Compound, Symmetry, System, Functional, Remark, Density of states within about 0.2 eV of the Fermi level [states/eV per atom]
CrCo(110) surface, P4/mmm, film thickness 3.5 Å, GGA-PBE, doubtful, 1.437